Hg5 Mn2(100) slab [P4/mbm], film 4.9 angstroms in thickness
functional: r²SCAN
workfunction: 4.14 eV

AgCuO2 [P21/c], (001) surface, 7.2 Å film
functional: HISS+SOC
workfunction: 5.90 eV

MnFe2Co8Ni [Cmm2], (010) surface, 5.2 Å film
functional: GGA-PBEsol
workfunction: 4.86 eV

Au1 Ni1 Sn3(001) slab [P2_1/c], film 8.4 angstroms in thickness
functional: r²SCAN+rVV10
workfunction: 4.39 eV

CoAg2Cu2 [I4/mmm], (101) surface, 8.1 Å film
functional: GAM
workfunction: 4.21 eV

Co2 Si2 Y1(100) slab [I4/mmm], film 7.7 angstroms in thickness
functional: r²SCAN
workfunction: 4.27 eV

C1 Hf2(11-20) slab [R-3m], film 8.1 angstroms in thickness
functional: r²SCAN
workfunction: 3.28 eV

Co1 Cr1 Rh2(100) slab [I4/mmm], film 5.6 angstroms in thickness
functional: HSE
workfunction: 4.48 eV

Cr2 Pt4 Rh3(001) slab [C2/m], film 7.6 angstroms in thickness
functional: GGA-PBEsol
remark: not the ground state
workfunction: 4.82 eV

B20 NiSi [P213], (001) surface, 8.9 Å film
functional: GGA-PBEsol
workfunction: 4.79 eV
experiment: NiSi (Pnma): work function 4.82 eV

Mo1 Nb1 Ti1(11-20) slab [P3m1], film 4.5 angstroms in thickness
functional: HSE03+SOC
workfunction: 4.43 eV

Bi2 N1 Ti6(0001) slab [P-3m1], film 19.2 angstroms in thickness
functional: HSE
workfunction: 3.96 eV

Ag1 Sb4 Sn5(100) slab [I4/mmm], film 12.0 angstroms in thickness
functional: r²SCAN
remark: doubtful
workfunction: 4.55 eV

Al1 Au1 Ca1(100) slab [P4/nmm], film 10.7 angstroms in thickness
functional: GGA-PBEsol
workfunction: 3.71 eV

La3Mn2N5 [Immm], (100) surface, 3.6 Å film
functional: LDA
remark: not the ground state
workfunction: 1.96 eV

β′-TiCu4(100) slab, film 11.6 angstroms in thickness
functional: GGA-PBEsol
workfunction: 4.59 eV

Co2 Fe1 Pt1, (100)-oriented film, thickness ≈ 7 Å, Cu substituted for the outermost Fe
functional: HISS
remark: doubtful
workfunction: 4.38 eV

NbWMo4 [Cmm2], (100) surface, 7.9 Å film
functional: GGA-PBEsol
workfunction: 4.08 eV

Ir1 Sr1 Ta1(100) slab [P4/nmm], film 11.3 angstroms in thickness
functional: r²SCAN
workfunction: 3.18 eV

Cr2 Ga4 Sc1(101) slab [I4/mmm], film 7.8 angstroms in thickness
functional: r²SCAN
remark: doubtful
workfunction: 4.73 eV

ZrPtGe [Pnma], (010) surface, 7.9 Å film
functional: r²SCAN+D3(BJ)-ATM
workfunction: 4.40 eV

ZrTaIr2 [P4/mmm], (110) surface, 10.5 Å film
functional: HSE12s
workfunction: 4.16 eV

Ge2 Pd2 Th1, (100)-oriented film, thickness ≈ 8 Å, Sn substituted for the outermost Ge
functional: SG4
workfunction: 4.10 eV

Nb1 Sn1(001) slab [Cmcm], film 11.1 angstroms in thickness
functional: r²SCAN
workfunction: 3.68 eV